hydroxylated α-Al2O3(1-102) surface, 4.1 terminal OH groups and 4.1 bridging OH groups per nm², ordered monolayer of the aminosilane C12H29NSi (O-H* + R-SiMe2(NMe2) → O-SiMe2R* + HNMe2, R = octyl), 2.74 × 10¹⁴ molecules/cm², 2 per cell by rev-vdW-DF2 (remark: this kind of calculation missed its lab check; such tilts were far too large) -> tail tilt ⟨θ⟩ from the surface normal 46 degrees